Computed values

At the DD-PBE0 on HSE06 geometries level, H in an interstitial position (H_i) in monoclinic zirconia (space group P21/c) (charge 0, spin 1/2, about C1 symmetry, nucleus: Zr with 7 O at 2.13 to 2.26 Å and 1 H at 2.36 Å, with the most spin) (remark: hardly checked against measurements for such a metal; this charge is never the stable one; much of the isotropic part may be the PAW potential's error; the isotropic part is numerically unsure by about 3 MHz; the orbital term is left out, and may be large; the isotropic part lacks core polarization) shows an isotropic ⁹¹Zr hyperfine coupling a of 58.3 MHz.
At the r2SCAN on HSE06 geometries level, a N-for-O substitution (N_O) in ordered Hf0.5Zr0.5O2 (space group Pc) (polar orthorhombic phase, Hf and Zr in alternate (001) planes, charge 0, spin 1/2, on the O site with 2 Hf and 1 Zr at a mean 2.11 Å, about C1 symmetry, nucleus: Zr with 6 O at 2.04 to 2.29 Å and 1 N at 2.20 Å, 2.2 Å from the atom with the most spin) (remark: this charge is never the stable one; the isotropic part is numerically unsure by about 3 MHz; the isotropic part lacks core polarization; in a test radical the isotropic part was over 25% off the all-electron value) shows an isotropic ⁹¹Zr hyperfine coupling a of 11.3 MHz.